Computed values

Formula & Space group & Method & Mass density [g/cc] & E_compound − E_competing phases [meV per atom] & Atomization energy per atom [eV/atom] & DOS at the Fermi level [per eV per atom] \\
\hline
Hf3Zr3Os4Hg3 & I4mm & r²SCAN & 14.64 & 53 & 5.86 & 0.48 \\
monoclinic Nb5Se8 & C2/m & r²SCAN+rVV10 & 6.73 & 36 & 5.28 & 0.28 \\